First-principles data

1. MgHf2O5 (001) (space group Cmcm), thickness t = 15.5 Å: GGA-PBEsol electron affinity 1.75 eV
2. CsRb2Ga9 (space group I-4m2): GGA-PBE (remark: doubtful: the k-points may have missed a band edge, or a crossing of bands) calculated band gap 0.15 eV
3. L12 MnNi3 (111), thickness t = 6.2 Å: GGA-PBE mean distance to the nearest neighbour 2.494 Å, distance between the film's outermost nuclei 4.224 Å, shortest distance between two atoms 2.488 Å
4. ordered Sn0.2Si0.3Ge0.5 (space group I-4m2), B dopant on a Si site (B_Si) (site 2 of 2), on 1 of 9 sublattice sites: GGA-PBEsol substitution energy 0.97 eV
5. TiPt3, (111)-oriented slab, approx. thickness 9 Å, Pd instead of the outermost Pt: vdW-DF-cx calculated band gap 0.00 eV
6. ordered Sc0.5In0.5N (010) (space group C2/m), thickness t = 6.5 Å: r²SCAN ionization energy 4.45 eV
7. theta-TaN (space group P-6m2), neutral N interstitial, 36-atom cell, N-rich: PET-MAD-S 1.6 (machine-learned potential) defect formation energy 4.08 eV
8. ordered Sn0.5Ge0.5 (0001) (space group P-6m2), 21.6-Å-thick slab passivated with hydrogen: DFT-LDA work function 4.17 eV
9. Si2N2O (space group Cmc21), As dopant on an O site (As_O), on 1 of 6 sublattice sites: DFT-LDA net spin moment of the cell 1 μB, largest spin moment on one atom 0.675 μB
10. NaBiO2 (001) (space group C2/c), thickness t = 9.6 Å: PBE+D3 ionization energy 4.54 eV
11. CdPSe3 (space group R-3): rVV10 shear modulus (Hill average) 15.52 GPa, Young's modulus (Hill average) 39.78 GPa, elastic constant C11 77.13 GPa, elastic constant C12 30.25 GPa, elastic constant C13 13.38 GPa, elastic constant C33 34.24 GPa
12. ordered Sn0.5Ge0.5Sb2Te4 (space group P2/m), 2D form, number of layers: 2: rev-vdW-DF2 electron affinity 4.45 eV
13. ScRh3B (space group Pm-3m), neutral Sc antisite on the Rh site (Sc_Rh), 40-atom host supercell: GGA-PBE density of states within about 0.4 eV of the Fermi level 0.408 states/eV per atom
14. SnBiSbTe4 (space group R3m), sheet, 1 layer: rev-vdW-DF2 (remark: doubtful) ionization energy 5.18 eV
15. ordered Mg0.75Cd0.25, (10-11)-oriented slab, approx. thickness 7 Å, Ag instead of the outermost Cd: GGA-PBEsol work function 3.78 eV
16. ordered Hf0.25Zr0.5Ti0.25O2 (space group Fmm2), S dopant on an O site (S_O) (4-fold site), on 1 of 16 sublattice sites: r²SCAN substitution energy 4.25 eV